rhombohedral LaAlO3 (R-3c), Ca on La's site next to Ca on La's site by HSE06 (remark: the host may rearrange around Ca_La–Ca_La(+1); a lower state of Ca_La–Ca_La(+1) may be missing; the host may rearrange around Ca_La–Ca_La(0)) => E(0/+1) - E_VBM 0.28 eV, E_CBM - E(0/+1) 5.18 eV
SnSeTe (37.5% Te) (Pnma, no. 62), random solid solution by HSE06 => calculated bowing parameter b of the energy gap 0.09 eV
Ba6AuAs (P-31c, no. 163) by r2SCAN => magnitude of the Au quadrupole coupling constant 24.9 MHz, position of the highest-frequency peak in the gold NQR spectrum 12.5 MHz, principal component of the electric field gradient at the arsenic site -1.71 ×10²¹ V/m², magnitude of the As quadrupole coupling constant 12.9 MHz, position of the highest-frequency peak in the arsenic NQR spectrum 6.45 MHz
VCrAl (I4mm, no. 107) by r²SCAN with spin–orbit coupling => magnetic anisotropy constant K 0.073 MJ/m³, magnetic anisotropy energy (MAE) 0.0095 meV per magnetic atom
Hf3O3N2 (Cm, no. 8), O on the N site, 2a site at (0.82, 0, 0.06) by r²SCAN with HSE06 band edges => unpaired electron count at charge -1 0.00
Mg8Ir2Pt (Immm, no. 71), iridium-193 Mössbauer spectra by r2SCAN => Mössbauer quadrupole splitting of iridium 0.52 mm/s, principal component of the electric field gradient at the iridium site 3.23 ×10²¹ V/m², ηQ(Ir) 0.49
Zr3Fe2Pd (P4/mmm, no. 123) by r²SCAN with spin–orbit coupling => magnetic anisotropy constant K -0.24 MJ/m³, magnetic anisotropy energy (MAE) -0.077 meV per magnetic atom
cubic perovskite YRh3B by r2SCAN => Curie temperature (Tc) 95 K, spin-wave stiffness 324 meV Å², exchange stiffness constant 1.0 pJ/m
ThCo2As2 (P4/nmm, no. 129) by r²SCAN with spin–orbit coupling => orbital moment of Th for c-axis magnetisation -0.025 μ_B, Th orbital moment for magnetization along the a axis -0.022 μ_B
TaN(10-10) [P-62m] grown on CdTe(110) by r²SCAN+rVV10 => minimum atom–atom distance between film and substrate 2.56 angstrom, interface dipole 0.19 eV
Sr2NiSbN (P4/mmm, no. 123) by r2SCAN => visible transmittance T_vis at a film thickness of 10 nm 49 %
YRuIrGa2 (I-4m2, no. 119) by r2SCAN => principal component of the electric field gradient at the iridium site 26.7 ×10²¹ V/m², ηQ(Ir) 0.00, magnitude of the Ir quadrupole coupling constant 527 MHz, position of the highest-frequency peak in the iridium NQR spectrum 263 MHz
CaIr2Zn3 (Cmcm, no. 63), iridium-193 Mössbauer spectra by r2SCAN => Mössbauer quadrupole splitting of iridium -5.95 mm/s, principal component of the electric field gradient at the iridium site -38.1 ×10²¹ V/m², ηQ(Ir) 0.27
La6AuTe2 (P-62m) by r²SCAN+rVV10 => principal component of the electric field gradient at the gold site 23.5 ×10²¹ V/m², ηQ(Au) 0.06, magnitude of the Au quadrupole coupling constant 311 MHz, position of the highest-frequency peak in the gold NQR spectrum 156 MHz, ηQ(Te) 0.05
AuZr6N4 (Cmcm, no. 63), gold-197 Mössbauer spectra by r2SCAN => Mössbauer quadrupole splitting of gold 2.77 mm/s, principal component of the electric field gradient at the gold site 26.0 ×10²¹ V/m², ηQ(Au) 0.17
La3Ag3Au2 (P-62m, no. 189) by r2SCAN => principal component of the electric field gradient at the gold site 20.8 ×10²¹ V/m², ηQ(Au) 0.00, magnitude of the Au quadrupole coupling constant 275 MHz, position of the highest-frequency peak in the gold NQR spectrum 138 MHz
Ba2BiInS5 (Cmc21) by r²SCAN+rVV10 => 1D u_rms(Ba) at 0 K 0.040 angstrom, 1D u_rms(Bi) at 0 K 0.036 angstrom, 1D u_rms(In) at 0 K 0.041 angstrom, 1D u_rms(S) at 0 K 0.055 angstrom
WMo2Se4S2 (P3m1), holes by r²SCAN with spin–orbit coupling (remark: The undoped crystal's own electrons and holes change the coefficient by 10 μV/K or more up to 10¹⁹ per cm³ at 900 K, and the second set's often at heavier doping and lower temperature too. Those values hang on the gap, and on giving electrons and holes the same relaxation time. r2SCAN usually makes a gap too narrow. HSE06 gives these bands a gap of 1.13 eV) => peak relaxation-time-normalized power factor at room temperature with S at least 100 μV K⁻¹ in absolute value 4.3 ×10¹⁰ W/(m K² s)
Ca4SiN4 (P2_1/c, no. 14), holes by r²SCAN with spin–orbit coupling (remark: The holes are so heavy that they may hop rather than move in bands, which the calculation assumes) => highest power factor normalised by the relaxation time at room temperature 6.9 ×10¹⁰ W/(m K² s), highest power factor normalised by the relaxation time at 600 K 8.8 ×10¹⁰ W/(m K² s), highest power factor normalised by the relaxation time at 900 K 9.2 ×10¹⁰ W/(m K² s)
Tl2HgGeTe4 (I-42m, no. 121) by r²SCAN+rVV10 => rms displacement of Te along c at 298 K 0.137 angstrom, 298 K rms displacement ⟨u_⊥c²⟩^(1/2) of tellurium atoms 0.136 angstrom
SrCo2GaN (Cmcm) by r²SCAN with spin–orbit coupling => Ga orbital moment for magnetization along the a axis -0.002 μ_B, orbital moment of Co for c-axis magnetisation 0.076 μ_B, orbital moment of Ga for c-axis magnetisation -0.004 μ_B
Cs3Ge2H4 (C2/c) by r²SCAN+rVV10 => net magnetic moment μ 0.00 μB/atom
alpha'-strontium orthosilicate, holes by HSE06 with spin–orbit coupling => highest power factor normalised by the relaxation time at 900 K 29 ×10¹⁰ W/(m K² s)
MgPdIr2O6 (Cmmm, no. 65), iridium-193 Mössbauer spectra by r2SCAN => Mössbauer quadrupole splitting of iridium 1.93 mm/s, principal component of the electric field gradient at the iridium site 11.2 ×10²¹ V/m², ηQ(Ir) 0.88